DFT results

r2SCAN with half a core hole predicts that an O atom (neighbours Zn at 1.91 Å (which has 4 O), Zn at 1.96 Å (4 O), Zn at 1.97 Å (4 O), Zn at 2.09 Å (5 O)) in amorphous In-Ga-Zn-O (In:Ga:Zn = 1:3:6) (sample 4, generated by quenching, no defect introduced, smeared by 1 eV, energy axis anchored to the peak position measured for ZnO) (remark: not checked against measurements; a learned potential made the glass) has a peak cross-section of the O K-edge absorption (1st of 2 peaks) of 1.29 Mb and a peak cross-section of the O K-edge absorption (2nd of 2 peaks) of 0.68 Mb.
non-spin-polarized r2SCAN+rVV10//rev-vdW-DF2 gives the decomposition of surface-bound HCN to surface-bound CH and nitrogen adatom on Mo(110) (remark: the same calculation in rev-vdW-DF2 missed its lab check; these minima needn't be the lowest) a forward barrier from the local minimum just before the transition state of 0.623 eV and a reverse barrier from the local minimum just after the transition state of 1.730 eV.
DD-r2SCAN gives interstitial H next to interstitial H in monoclinic HfO2 (P21/c) (net spin 1 μB at charge -1 and 0 μB at charge -2, in a metastable form at charge -2) (remark: one charge is never the lowest (negative U); the pair isn't bound at some charges; one vibration describes it poorly; such values missed their lab check) a Huang Rhys factor (charge -1, from the geometry of charge -2) of 25, an effective phonon energy (charge -1, along the -1/-2 configuration coordinate) of 108 meV, a Huang Rhys factor (charge -2, from the geometry of charge -1) of 55 and an effective phonon energy (charge -2, along the -1/-2 configuration coordinate) of 40 meV.
PBEsol gives the band of the bend of CH bonded to two C (mixed with the skeletal bend at CH bonded to two C and Hf; the 4th highest in wavenumber of 7 such; one mode per cell) at the reacting site after the step O-H* + Hf(MeCp)2Me(OMe) → O-Hf(MeCp)2(OMe)* + CH4 on hydroxylated α-Al2O3(0001), with 15.3 bridging OH per nm² (1.4 nm² cell) (remark: not checked against measurements; the product may have lower forms; rough, from few k-points) an infrared intensity (per cell, summed over both in-plane directions) of 9.4 km/mol.
r2SCAN+rVV10 gives the ligand transfer F* + Hhfac → hfac* + HF, which hands hfac to a top Hf atom (originally bonded to 6 F) on (1̄11)-oriented HfF₄ surface (1.78 nm² slab cell) (remark: not checked against measurements) an adsorption energy before reaction (negative if bound) of -1.20 eV, a reaction energy (from the separated reactants to the separated products) of -0.63 eV, a reaction energy (from the separated reactants to the adsorbed products, before desorption) of -1.19 eV and a desorption energy of the gaseous product of 0.56 eV.
rev-vdW-DF2//r2SCAN+rVV10 gives the reaction O-H* + ZrCp(NMe2)3 → O-Zr(C5H5)(NMe2)2* + HNMe2 (first ligand exchange) on hydroxylated wurtzite ZnO(0001) with 5.6 bridging OH/nm² (in-plane supercell area 1.08 nm²) (remark: not checked against measurements; the polar slab has an unscreened field) an adsorption energy before reaction (negative if bound) of -1.93 eV and a reaction energy (from the separated reactants to the separated products, at the best site found) of -2.80 eV.
r2SCAN+rVV10 gives MoOF4 adsorbed on OH-terminated amorphous Ta₂O₅ (4.7 OH nm⁻²) (in-plane cell area 1.27 nm²) (remark: includes a surface proton's move; one patch of a glass that a learned potential made; the slab has a lower form) a shortest distance from the molecule's Mo to the surface's O of 1.85 Å, a shortest distance from the molecule's F to the surface's H of 1.41 Å, an elongation of the molecule's most stretched Mo-F bond on adsorption of 15 % and a net Bader charge of the adsorbed molecule of -0.46 e.
r2SCAN+rVV10 gives the reaction Ta-N + HF → Ta-F + H-N of one molecule with one Ta-N bond in Ta₃N₅ (amorphous) (single 1.96 Å bond picked for low TS energy, attacked Ta 5-fold coordinated by N, leaving N 3-fold coordinated by Ta with its other bonds at 98° and 151° to this one) (remark: a learned potential made the glass; other bonds change too; the molecule falls apart with no barrier; the attacked bond doesn't fully break) a zero-point correction to the reaction energy (from the free gas and the empty glass) of 0.11 eV.
HSE06-D3(BJ)//r2SCAN+rVV10 predicts that the etch step HCl(g) → Cl (on 2 Zr) + H (on 1 O) (HCl splitting its H-Cl bond, starting over Zr and O) on ZrO₂(001) (monoclinic, clean surface) (A_cell = 1.07 nm²) (remark: not checked against measurements; the surface is metastable, as it has a lower form) has a reaction energy (from the separated reactants to the product) of -1.68 eV.
ωB97M-V/SMD//B3LYP-D4 with 12 explicit outer waters gives the acid dissociation [TiF(OH)₃(H₂O)₂] ⇌ [TiF(OH)₄(H₂O)]⁻ + H⁺ in water (remark: this method missed its lab check; the method's mean absolute error on like measurements is 1.6 log units) a pKa at 25 °C of 5.5 and a standard Gibbs energy of reaction at 25 °C of 31.3 kJ/mol.
ωB97M-V with measured sublimation enthalpies predicts that the reaction 1/2 [IrCl3]2(g) + 3/2 H2(g) → Ir(s) + 3 HCl(g) (remark: this method missed its lab check) has a reaction enthalpy at 298 K of -2.50 eV.
LAK ΔSCF on r2SCAN geometries predicts that a Zn atom (neighbours O at 1.90, 1.97, 2.03 and 2.07 Å; nearest metal In at 3.02 Å) in amorphous In-Ga-Zn-O (In:Ga:Zn = 2:1:2) (pristine, quenched model 4) (remark: not checked against measurements; a learned potential made the glass) has a core-level Zn 2p binding-energy shift (relative to its element's mean in the defect-free film) of 0.04 eV.
scalar-relativistic CCSD(T) gives a pair of neutral Rh and Os atoms in vacuum (spin-polarized (unrestricted), lowest state found) (remark: less sure, as one determinant describes the pair poorly; unlike r2SCAN's) a net number of unpaired spins (1 Å apart) of 1.
r2SCAN predicts that an O atom (bonded to 1 In, 1 Ga and 1 Zn at 1.83 to 2.06 Å) in InGaZnO₄ (amorphous, low density, 5.24 g/cm³) (pristine, quenched model 6) (remark: such values missed their lab check; a learned potential made the glass) has a quadrupole coupling C_Q of ¹⁷O of 5.10 MHz and a field-gradient asymmetry η of 0.52.
a collision-limit estimate on PBE0-D3(BJ) gives the gas-phase reaction Rh(allyl)(chd) → Rh(chd) + allyl (chd: 1,3-cyclohexadiene) (remark: not checked against measurements; a structure keeps a stray imaginary mode) a log10 of an upper bound on the high-pressure rate constant in s⁻¹ (200 °C) of -16.8, a log10 of an upper bound on the high-pressure rate constant in s⁻¹ (300 °C) of -10.3 and a log10 of an upper bound on the high-pressure rate constant in s⁻¹ (400 °C) of -5.8.
r2SCAN+rVV10 gives a free-standing Hf₀.₅Zr₀.₅O₂ slab (parent phase: tetragonal P42/nmc, orientation: (110), cation layers: 6) (3.6 × 3.6 × 5.2 Å cell setting, Hf/Zr ordered in alternate layers, 1 O removed per 26 Å² of each surface and 2 Cl added per atom removed) (remark: not checked against measurements; the film left that phase as it relaxed, and what it became depends on the search) an excess energy per surface area (mean of both faces, relative to the crystal and free HCl and H2O at 0 K) of 1.021 J/m², an energy relative to the bulk monoclinic (P21/c) phase and free HCl and H2O at 0 K of 373.5 meV per cation, an energy change from the bare film (per O replaced by 2 Cl, taking up HCl and giving off H2O, negative if favorable) of -1.917 eV and a magnitude of the difference between its faces' vacuum levels of 0.00 eV.
transition-state theory on r2SCAN+rVV10 gives the reaction O-H* + HfCp(OMe)3 → O-Hf(C5H5)(OMe)2* + MeOH (HfCp(OMe)3 = (cyclopentadienyl)trimethoxohafnium) on amorphous SiO₂ with a methylated surface, used as a model of SiOCH, having 2.8 Si-CH₃ and 1.4 OH per square nanometer (10 Pa gas pressure, 1.45 nm² cell) (remark: this method missed its lab check on sticking probabilities; one patch of a glass that a learned potential made; the slab may have a lower form) a log10 of the net rate per site in s⁻¹, ignoring competing reactions (150 °C) of 4.1, a log10 of the net rate per site in s⁻¹, ignoring competing reactions (250 °C) of 3.4, a log10 of the net rate per site in s⁻¹, ignoring competing reactions (350 °C) of 2.2 and a log10 of the net rate per site in s⁻¹, ignoring competing reactions (450 °C) of 1.3.
optB88-vdW//rev-vdW-DF2 predicts that SiF₂CH₃ on Co/Si-terminated CoSi(100) (remark: the same calculation in rev-vdW-DF2 missed its lab check) has a formation energy (against CH4(g), SiH4(g), HF(g) and H2(g)) of -3.51 eV.
r2SCAN+rVV10 predicts that a surface O atom (bonded to 6 La; 1.9 Å below the adsorbate-free surface's top heavy atom) beside the adsorbed product of the step Hf(NMe2)4 → Hf(NMe2)3* + NMe2* on pristine (0001) facet of hexagonal-phase La₂O₃ (adsorbed at a surface density of 0.83 × 10¹⁴ per cm²) (remark: the product may have lower forms) has a shortest bond length O-La of 2.59 Å and a longest bond length O-La of 2.96 Å.
ωB97M-V//ωB97X-D3(BJ) predicts that the gas-phase dissociation Rh(CO)3(NO)⁻ → Rh(CO)2(NO)⁻ + CO (remark: not checked against measurements; the double hybrid and the other functionals disagree) has a dissociation energy at 0 K of 0.49 eV.
r2SCAN+rVV10 predicts that non-polar orthorhombic (Pbcn) HfO2 with Sc on 12.5% of the cation sites and compensating vacancies on 3.12% of the O sites (stress-free, one quasi-random Hf28Sc4O62 cell) (remark: not checked against measurements) has a shortest edge of the pseudocubic cell of 4.940 Å, a middle edge of the pseudocubic cell of 5.192 Å and a longest edge of the pseudocubic cell of 5.623 Å.
transition-state theory on rev-vdW-DF2//r2SCAN+rVV10 gives MoF6 adsorbed on a full inhibitor layer of acetic acid (bound by AcOH → C2H3O2* + ½ H2; 7.4 per nm²) on W(110) (clean surface) (in-plane cell area 1.48 nm²) (remark: not checked against measurements; each molecule is taken to wait as the bound ion; the adsorbed precursor is ionized, so this holds only at about one per cell; with estimated vibrations) a Arrhenius activation energy of molecular desorption (400 °C) of 1.32 eV, a log10 of the rate constant of molecular desorption in s⁻¹ (250 °C) of 2.6, a log10 of the rate constant of molecular desorption in s⁻¹ (400 °C) of 5.5 and a log10 of the rate constant of molecular desorption in s⁻¹ (550 °C) of 7.2.
HSE06 on r2SCAN geometries predicts that a Zn atom (neighbours O at 1.91, 1.94, 1.99 and 2.00 Å; nearest metal Zn at 2.88 Å; 5.05 Å from the defect) at an O vacancy (charge +1; the missing O was bonded to 4 Zn; nearest metals Zn at 1.9 Å, Zn at 1.9 Å, Zn at 2.0 Å, Zn at 2.1 Å and Zn at 3.5 Å) in amorphous In-Zn oxide (In:Zn = 1:5) (remark: a learned potential made the glass; it may ionize in a larger cell; this form is never the stable one in HSE06) has a net s spin on the atom (in its PAW sphere) of 0.004 electrons, a net p spin on the atom (in its PAW sphere) of 0.005 electrons and a net d spin on the atom (in its PAW sphere) of 0.002 electrons.
ωB97M-V//PBE0-D3(BJ) predicts that the gas-phase reaction MgCp(SiMe3) → MgCp + SiMe3 (remark: not checked against measurements) has a bond dissociation enthalpy at 298 K of 252.4 kJ/mol, a Gibbs energy of reaction at 298 K and 1 bar of 210 kJ/mol, a Gibbs energy of reaction at 500 K and 1 bar of 179 kJ/mol and a Gibbs energy of reaction at 700 K and 1 bar of 148 kJ/mol.
PBE0-D3(BJ)//ωB97X-D3(BJ) gives the RuH₂ + F⁺ + 2e⁻ channel in the electron ionization of gas-phase RuH₂F (remark: not checked against measurements; a species has a lower, rearranged form) a thermochemical threshold energy at 0 K of 21.49 eV.
r2SCAN-D4//PBE0-D3(BJ) predicts that the gas-phase reaction CH3 → CH2 + H has a bond dissociation enthalpy at 298 K of 453.6 kJ/mol.
r2SCAN ΔSCF predicts that an In atom (with a share of the trapped electrons; neighbours O at 2.10, 2.17, 2.24 and 2.29 Å; nearest metal In at 2.92 Å; 1.67 Å from the defect) at an O vacancy holding one H (charge -1; as H on metal; the missing O was bonded to 3 In and 1 Ga; nearest metals In at 1.6 Å, In at 1.7 Å, In at 2.5 Å, In at 3.3 Å and In at 3.4 Å) in amorphous In-Ga-Zn-O (In:Ga:Zn = 4:1:1) (remark: not checked against measurements; a learned potential made the glass; it may ionize in a larger cell; metals trap two of the electrons, and in HSE06 such forms are almost never as stable as charge +1; without the cell's charged background, about 0.2 eV higher per unit of positive charge) has a core-level In 3d binding-energy shift (relative to its element's mean in the defect-free film) of -0.59 eV.
r2SCAN predicts that a nearest-neighbor Hᵢ–Nᵢ pair in AlN (aluminum nitride) (charge state 0) (remark: such values missed their lab check) has an initial-state N 1s binding-energy shift from the perfect crystal (one atom 3.2 Å from the defect's centre, the lower in value of 2 sorts there) of -0.06 eV, an initial-state N 1s binding-energy shift from the perfect crystal (one atom 3.2 Å from the defect's centre, the higher in value of 2 sorts there) of 0.08 eV, an initial-state N 1s binding-energy shift from the perfect crystal (one atom 3.8 Å from the defect's centre) of -0.23 eV, an initial-state N 1s binding-energy shift from the perfect crystal (one atom 4.3 Å from the defect's centre) of -0.22 eV and an initial-state N 1s binding-energy shift from the perfect crystal (one atom 4.4 Å from the defect's centre) of 0.37 eV.
HSE06 predicts that O-site vacancy in amorphous quaternary In–Ga–Zn–O, In:Ga:Zn = 1:3:2 (averaged over 3 O sites, each coordinated by 2 In, 1 Ga and 1 Zn) (remark: a learned potential made the glass; probably too shallow; leaves out levels buried in the valence band) has a filled Kohn-Sham defect level relative to the conduction band minimum (charge 0) of -1.78 eV.
transition-state theory on rev-vdW-DF2//r2SCAN+rVV10 predicts that trihydrido(trimethylamine)aluminium adsorbed on amorphous Si₃N₄ with 4.3 NH₂ and 4.3 NH per 100 Å² of surface (10 Pa gas pressure, 1.16 nm² cell) (remark: not checked against measurements; one patch of a glass that a learned potential made; the slab has a lower form) has a log10 of the equilibrium fractional coverage by the intact molecule, ignoring reactions (250 °C) of -4.6.
r2SCAN+rVV10 predicts that InMe3 adsorbed on fluorinated bixbyite In2O3(111), with 10.1 F per nm² (intact molecule, surface coverage 0.56 nm^-2) (remark: not checked against measurements; partly dissociated, with a bond stretched by over 18%; the gap nearly closes, so it's sensitive to the cell and method; one of several forms of this termination; at best metastable, as a reacted form is lower in r2SCAN+rVV10) has an adsorption energy (negative if bound) of -1.41 eV.
rev-vdW-DF2 gives the band of the symmetric N-H stretch of NH2 bonded to Si (4 modes per cell) at the reacting site before the step N-H* + MoO2Cl2 → N-MoO2Cl* + HCl on NH₂/H-terminated Si(100)-(2×1) (one of each per dimer, all NH₂ on the same side of the dimer row) (1.2 nm² per periodic cell) a harmonic wavenumber (intensity-weighted mean) of 3367 cm-1.